| formula | symmetry | system | functional | remark | result |
|---|---|---|---|---|---|
| orthorhombic Co₆Zn₃Si₂Ge | Cmmm | +1% biaxial strain parallel to (001) | r²SCAN | - | longest distance from Co to its first shell of neighbours 2.816 Å; strain normal to the (001) plane -1.401 % |
| La2GaSbTe6 | Cm | - | DFT-LDA | doubtful: the gap is so narrow that the bands may be inverted | electron effective mass 0.48 m_e |
| tetragonal CuPt₄Al₅ | P4/m | - | GGA-PBEsol | - | volume 14 Å³/atom |
| orthorhombic NbTaCr | Imma | - | WC | - | calculated band gap 0.0 eV |
| CsKZrF6 | P312 | -4.5% biaxial strain in the (10-10) plane | HSEsol | - | calculated band gap 8.9 eV |
| InB4NAs4 | R3m | - | PBE0 | - | calculated smallest direct gap 1.672 eV |
| tetragonal NaK₂OCl | P4/mbm | - | r²SCAN | doubtful; without LO-TO splitting | highest zone-center phonon 456 cm-1 |
| monoclinic Sr₂Ca₂Mg₂As₃P | Cm | - | r²SCAN | - | static dielectric constant 15 |